Simulation summary

When CoCuAl2 [Imm2] is calculated with DFT-LDA, the density of states within about 0.2 eV of the Fermi level is 0.341 states/eV per atom and the mean Fermi velocity is 4.962 10⁵ m/s.
We ran BEEF-vdW on Rh2ZnGa [P4/mmm] and found that its density of states within about 0.2 eV of the Fermi level is 0.305 states/eV per atom and its mean Fermi velocity is 6.523 10⁵ m/s.
When PuCl3 [P63/m] (under biaxial strain of +4.5% in the (0001) plane, other dimensions fixed) is calculated with HSE (remark: doubtful), the density of states within about 0.2 eV of the Fermi level is 0.722 states/eV per atom and the spin polarisation near the Fermi level is 100 %.
We ran rMS-RPBEl on Ta3Au [Pm-3n] (using the Hf3Au cell parameters) and found that its density of states within about 0.2 eV of the Fermi level is 1.512 states/eV per atom.